Calculated properties

amorphous InGaZnO4, Ga atom (bonded to 5 O at 1.84 to 2.11 Å), defect-free, quenched sample 2
functional: LAK on r²SCAN geometries
remark: such values missed their lab check; a learned potential made the glass
quadrupole coupling C_Q of ⁷¹Ga: -18.5 MHz